According to G0W0 from r2SCAN (with r2SCAN's spin-orbit coupling added), β-bismuth oxide has a computed E$_{g}$^dir (G0W0+SOC) of 2.77 eV and a computed direct QP gap minus fundamental QP gap (G_0W_0, SOC included) of 0.00 eV.
At the DFT-r2SCAN level, Li$_{2}$Cu$_{2}$O$_{3}$ [#5] shows a largest site-resolved magnetic moment of 0.60 μ_B, a net magnetization of 0.00 T and a min(E$_{non}$-FM) − E$_{FM}$ of -37 meV per magnetic atom.
According to DFT-r2SCAN, LiVSiO4 [Cmcm] has a V/N of 10 Å3/atom.
According to DFT-r2SCAN, Cr$_{2}$V$_{3}$N$_{3}$ [#139] has a shear modulus of 161 GPa and a modulus of elasticity of 387 GPa.
At the r2SCAN+rVV10 level, ScAs$_{3}$S$_{6}$ [#4] shows a V/N of 24 Å3/atom.
According to r2SCAN+rVV10, MgSnO [#156] has a ΔH$_{f}$ of -1.6 eV/atom.
At the DFT-r2SCAN level, Ti$_{2}$NbMn$_{4}$Al [#123] shows a shear modulus of 59 GPa and a modulus of elasticity of 122 GPa.
According to DFT-r2SCAN, Y$_{2}$MoN$_{3}$ [#2] has a magnetic moment per atom of 0.0 Bohr magnetons per atom.